{"compound": "CeHgLaO2", "space_group": "I4mm", "method": "DFT-r2SCAN", "Ce 4f orbital occupancy per atom": 1.2, "mean energy of the filled cerium 4f states measured from the Fermi level [eV]": -0.73, "Hg 5d orbital occupancy per atom": 9.9, "mean energy of the filled mercury 5d states measured from the Fermi level [eV]": -7.66, "O 2p orbital occupancy per atom": 4.7, "mean energy of the filled oxygen 2p states measured from the Fermi level [eV]": -5.09}
{"compound": "Mo6TaV3", "space_group": "P-1", "method": "DFT-r2SCAN", "ωp [eV]": 5.76, "RMS Fermi velocity [×10⁵ m/s]": 5.71, "bulk resistivity × electron mean free path [×10⁻¹⁶ Ω m²]": 9.29, "lowest free-carrier plasma energy [eV]": 5.12, "maximum plasma frequency [eV]": 6.80, "ρ × λ (best axis) [×10⁻¹⁶ Ω m²]": 6.89}